Compound & System & Functional & Remark & Result \\
\hline
2H-MoSe2 (space group P63/mmc) with Nb replacing 3.12% of the Mo atoms (5.0×10²⁰ cm⁻³) & bulk layered crystal, periodic array of neutral dopants, at the undoped r2SCAN+rVV10 lattice, no spin-orbit coupling & LAK on r²SCAN+rVV10 geometries & the same calculation in HSE06 missed its lab check; the sampled k-points may miss some valleys & hole optical mass in the jellium-doped pure host at equal carrier density 0.988 m_0; unscreened plasma energy of the undoped host at the same hole concentration with a jellium background 0.839 eV \\
As-doped Si3Ge (P-4m2, 6.25% of Ge sites substituted, 7.5×10²⁰ cm⁻³) & ordered alloy, periodic array of neutral dopants, at the undoped r2SCAN lattice, no spin-orbit coupling & r²SCAN & the same calculation in HSE06 missed its lab check; the sampled k-points may miss some valleys & Drude effective mass of the pure host with as many conduction electrons on a homogeneous positive background 0.444 m_0; unscreened ω_p of the jellium-compensated pristine host at equal electron concentration 1.53 eV \\
crystalline silicon (Fd-3m) with 9.2×10²⁰ cm⁻³ of bismuth impurities occupying 1.85% of the lattice sites & periodic array of neutral dopants, at the undoped r2SCAN lattice, no spin-orbit coupling & LAK on r²SCAN geometries & the same calculation in HSE06 missed its lab check & m*_e,opt of the undoped host in the RBA at matched carrier density 0.380 m_0; unscreened plasma frequency ħω_p (rigid-band model of the undoped host, same electron density) 1.83 eV \\
B-doped Si3Ge (P-4m2, 3.12% of Ge sites substituted, 3.8×10²⁰ cm⁻³) & ordered alloy, periodic array of neutral dopants, at the undoped r2SCAN lattice, no spin-orbit coupling & TASK on r²SCAN geometries & the same calculation in HSE06 missed its lab check & optical effective mass of the undoped host at the same hole concentration in the rigid-band approximation 0.295 m_0; unscreened plasmon energy of the undoped host at matched hole density in the rigid-band approximation (RBA) 1.33 eV \\
2H-WS2 (space group P63/mmc) with N replacing 1.56% of the S atoms (5.7×10²⁰ cm⁻³) & bulk layered crystal, periodic array of neutral dopants, at the undoped r2SCAN+rVV10 lattice, no spin-orbit coupling & r²SCAN on r²SCAN+rVV10 geometries & the same calculation in HSE06 missed its lab check & optical effective mass of the undoped host at the same hole concentration in the rigid-band approximation 0.765 m_0; unscreened plasmon energy of the undoped host at matched hole density in the rigid-band approximation (RBA) 1.02 eV \\
2H-WS2 (space group P63/mmc) with Nb replacing 3.12% of the W atoms (5.7×10²⁰ cm⁻³) & bulk layered crystal, periodic array of neutral dopants, at the undoped r2SCAN+rVV10 lattice, no spin-orbit coupling & TASK on r²SCAN+rVV10 geometries & the same calculation in HSE06 missed its lab check & optical effective mass of the undoped host at the same hole concentration in the rigid-band approximation 0.740 m_0; unscreened plasmon energy of the undoped host at matched hole density in the rigid-band approximation (RBA) 1.04 eV \\
Bi-doped 3C-SiC (F-43m) with 6.25% of the C sites substituted (3.0×10²¹ cm⁻³) & periodic array of neutral dopants, at the undoped r2SCAN lattice, no spin-orbit coupling & r²SCAN & the same calculation in HSE06 missed its lab check & m*_e,opt of the undoped host in the RBA at matched carrier density 0.413 m_0; unscreened plasma frequency ħω_p (rigid-band model of the undoped host, same electron density) 3.18 eV \\
Si3Ge (P-4m2) with Bi on 4.17% of the Si sites (1.5×10²¹ cm⁻³) & ordered alloy, periodic array of neutral dopants, site beside 2 Si and 2 Ge, at the undoped r2SCAN lattice, site symmetry mm2, no spin-orbit coupling & LAK on r²SCAN geometries & the same calculation in HSE06 missed its lab check; another form is close in energy, and other methods may prefer it; the sampled k-points may miss some valleys & Drude effective mass of the pure host with as many conduction electrons on a homogeneous positive background 0.473 m_0; unscreened ω_p of the jellium-compensated pristine host at equal electron concentration 2.10 eV \\